Computed values

Compound  Space group  Method  Result
Y2NiIn2Sn4  Cmmm, No. 65  DFT (r2SCAN)  average Bader volume per Y atom 17.3 Å^3; average Bader volume per Ni atom 15.4 Å^3; average Bader volume per In atom 24.0 Å^3; average Bader volume per Sn atom 29.8 Å^3
RaFeO3  R3m, No. 160  r2SCAN+U  average Bader volume per Ra atom 24.4 Å^3; average Bader volume per Fe atom 7.1 Å^3; average Bader volume per O atom 12.6 Å^3
Ca5Cu  P4/mmm, No. 123  DFT (r2SCAN)  average Bader volume per Ca atom 33.4 Å^3; average Bader volume per Cu atom 42.5 Å^3
AgScF4  Cmmm, No. 65  DFT (r2SCAN)  average Bader volume per Ag atom 19.8 Å^3; average Bader volume per Sc atom 8.4 Å^3; average Bader volume per F atom 16.1 Å^3
La2PdGa3Al4  P-4m2, No. 115  DFT (r2SCAN)  average Bader volume per La atom 23.0 Å^3; average Bader volume per Pd atom 26.7 Å^3; average Bader volume per Ga atom 26.7 Å^3; average Bader volume per Al atom 12.1 Å^3
Sc2ZrAu6  C2/m, No. 12  DFT (r2SCAN)  average Bader volume per Sc atom 10.5 Å^3; average Bader volume per Zr atom 13.3 Å^3; average Bader volume per Au atom 22.3 Å^3
MnPd6Zn  P4/mmm, No. 123  DFT (r2SCAN)  average Bader volume per Mn atom 10.7 Å^3; average Bader volume per Pd atom 15.9 Å^3; average Bader volume per Zn atom 11.2 Å^3
NaMgCoH6  F-43m, No. 216  DFT (r2SCAN)  average Bader volume per Na atom 7.5 Å^3; average Bader volume per Mg atom 6.0 Å^3; average Bader volume per Co atom 11.3 Å^3; average Bader volume per H atom 7.6 Å^3
antiperovskite Sr3SnO  Pm-3m  r2SCAN+rVV10  average Bader volume per Sr atom 20.3 Å^3; average Bader volume per Sn atom 56.9 Å^3; average Bader volume per O atom 16.7 Å^3
Ti4PdBi  C2/m, No. 12  DFT (r2SCAN)  average Bader volume per Ti atom 14.1 Å^3; average Bader volume per Pd atom 22.7 Å^3; average Bader volume per Bi atom 27.4 Å^3
ScSnO2F  P4mm, No. 99  DFT (r2SCAN)  average Bader volume per Sc atom 8.9 Å^3; average Bader volume per Sn atom 21.8 Å^3; average Bader volume per O atom 14.3 Å^3; average Bader volume per F atom 14.3 Å^3
V2O5 (divanadium pentoxide)  Pnma, No. 62  r2SCAN+rVV10  average Bader volume per V atom 6.9 Å^3; average Bader volume per O atom 14.6 Å^3